Computed values

When a (110)-oriented surface of NbVMn2 [P4/mmm] (8.3 Å film) is calculated with r2SCAN (remark: doubtful), the theoretical E_g is 0.00 eV. We ran MACE-MPA-0 (machine-learned potential) on a neutral Va_Ti center in anatase TiO2 [I41/amd] (30-atom cell, O-rich) and found that its defect formation enthalpy ΔH_f is 4.50 eV. When an Al_Mo center in γ-MoC [P-6m2] (1 in 18) is calculated with HSE06, the DOS within ~0.4 eV of E_F is 0.222 states/eV per atom. When UAu2Al2 [Cmme] is calculated with TM (remark: not the ground state; doubtful: it includes the strain energy of another functional's geometry), the E_f is -0.26 eV/atom. When a neutral Va_Nb center (site 1 of 2) in Nb4GeSe8 [P-1] (26-atom cell, from the pure elements) is calculated with r2SCAN (remark: doubtful: it includes the strain energy of another functional's geometry), the defect formation enthalpy ΔH_f is 3.28 eV. We ran r2SCAN+rVV10 on Sc6GeS5 [C2/m] and found that its DOS within ~0.4 eV of E_F is 0.435 states/eV per atom. When a (100)-oriented surface of SrInN [P4/nmm] (7.7 Å film) is calculated with r2SCAN+D3(BJ)-ATM, the specific surface energy is 0.97 J/m². When Pt3Si [C2/m] is calculated with PET-OMat-S (machine-learned potential), the volume per atom is 15.2 Å³ per atom. When a neutral Va_Ca center in monazite-type CaSeO4 [P21/c] (24-atom cell) is calculated with WC, the net μ_spin per cell is 2 μ_B and the largest on-site spin moment is 0.513 μ_B. We ran r2SCAN on Cu2CdSiTe4 [Aem2] and found that its E_f is -0.15 eV/atom. When a neutral Va_Cu center (site 4 of 4) in Au3Cu7 [P-1] (30-atom cell, Cu-rich) is calculated with HSE06 (remark: doubtful: it includes the strain energy of another functional's geometry), the defect formation enthalpy ΔH_f is 0.75 eV. We ran r2SCAN on a Fe_Ga center in Mn3GaN [Pm-3m] (1 in 7) and found that its DOS within ~0.4 eV of E_F is 0.648 states/eV per atom, its degree of spin polarisation around E_F is -26.35 %, its net μ_spin per cell is 62.64 μ_B and its largest on-site spin moment is 2.946 μ_B.